Calculated properties

YSc3AlInAs6 [Pmm2], neutral As vacancy (site 3 of 6), 24-atom cell / GGA-PBEsol / average outward breathing displacement of the defect's nearest neighbours -0.217 angstrom / largest host-atom relaxation distance 0.922 angstrom